Simulation summary

Formula & Space group & Case & Theory & Result \\
\hline
GeBiSbTe4 & Cm & -3.6% biaxial strain in the (100) plane & r2SCAN+rVV10 & longest distance from Sb to its first shell of neighbours 3.192 Å; strain normal to the (100) plane 2.940 % \\
Al$_{8}$As$_{3}$PSb$_{4}$ & C2 & -0.75% [010] uniaxial strain & r2SCAN & longest distance from Sb to its first shell of neighbours 2.673 Å; mean transverse strain 0.248 % \\
Bi$_{3}$Pd$_{8}$SbSr$_{4}$ & Fmm2 & under biaxial strain of +3% in the (010) plane & r2SCAN & longest distance from Sb to its first shell of neighbours 2.755 Å; strain normal to the (010) plane -2.829 % \\
As$_{2}$S$_{3}$Sb$_{4}$Te & Cm & +1.6% [010] uniaxial strain & HSE06+D3 & longest distance from Sb to its first shell of neighbours 2.821 Å; mean transverse strain -0.648 % \\
Ga$_{3}$InP$_{2}$Sb$_{2}$ & Cmm2 & -3% [100] uniaxial strain & r2SCAN & longest distance from Sb to its first shell of neighbours 2.724 Å; mean transverse strain 0.675 % \\
Al$_{5}$InSb$_{6}$ & Pm & under biaxial strain of +0.5% in the (001) plane & PBEsol & longest distance from Sb to its first shell of neighbours 2.806 Å; strain normal to the (001) plane -0.295 % \\
Ga4Al3InAs6Sb2 & Cm & +2.4% uniaxial strain along [100] & HSE06 & longest distance from Sb to its first shell of neighbours 2.732 Å; mean transverse strain -0.534 % \\
In5PSb4 & Cmmm & at 1 GPa & r2SCAN & longest distance from Sb to its first shell of neighbours 3.686 Å; change in volume -2.515 % \\
Ga$_{3}$InPSb$_{3}$ & Amm2 & under biaxial strain of +3% in the (100) plane & r2SCAN & longest distance from Sb to its first shell of neighbours 2.876 Å; strain normal to the (100) plane -1.416 % \\
Bi3SbS3 & P21/m & -2% biaxial strain in the (100) plane & r2SCAN & longest distance from Sb to its first shell of neighbours 3.365 Å; strain normal to the (100) plane 1.644 % \\
K2Sb2SSe3 & P1 & at 4 GPa & HSE06 & longest distance from Sb to its first shell of neighbours 2.868 Å; change in volume -18.99 % \\
Sb2S7 & P-1 & - & r2SCAN+D3(BJ) & longest distance from Sb to its first shell of neighbours 2.591 Å \\
chalcostibite CuSbS2 & Pnma & -1.2% uniaxial strain along [010] & HSE06 & longest distance from Sb to its first shell of neighbours 2.559 Å; mean transverse strain 0.288 % \\
Sb2O3 & P21/m & at 4 GPa & r2SCAN+D3(BJ) & longest distance from Sb to its first shell of neighbours 2.012 Å; change in volume -11.44 % \\
In$_{4}$NSb$_{3}$ & I222 & pressure: 8 GPa & PBEsol & longest distance from Sb to its first shell of neighbours 3.137 Å; change in volume -10.32 % \\
In$_{6}$N$_{2}$P$_{3}$Sb & Pm & under biaxial strain of +0.5% in the (010) plane & r2SCAN & longest distance from Sb to its first shell of neighbours 2.781 Å; strain normal to the (010) plane -0.459 % \\
Al$_{2}$AsGa$_{4}$Sb$_{5}$ & C2 & under biaxial strain of +1% in the (001) plane & HSE06 & longest distance from Sb to its first shell of neighbours 2.681 Å; strain normal to the (001) plane -0.689 % \\